amorphous SiO2 slab carrying 4.1 F atoms per nm² of surface, etch step (*O)3SiF + HF(g) + H2O(g) → (*O)2SiF2 + *OH + H2O(g) (HF breaking the Si-O back bond, with H2O as the proton's relay), attack on the 1.64 Å bond of the Si with pre-reaction bonds to F (1.56 Å) and O (1.61, 1.62, 1.64 Å), in a cell of 1.45 nm²
functional: transition-state theory on rev-vdW-DF2//r2SCAN+rVV10
remark: r2SCAN+rVV10 missed its lab check on barriers; one patch of a glass that a learned potential made; one site of one small amorphous model; the surface is metastable, as it has a lower form
log₁₀[k(25 °C)/s⁻¹] for reaction from the adsorbed complex: -1.5
log₁₀[k(250 °C)/s⁻¹] for reaction from the adsorbed complex: 4.0
log₁₀[k(600 °C)/s⁻¹] for reaction from the adsorbed complex: 6.8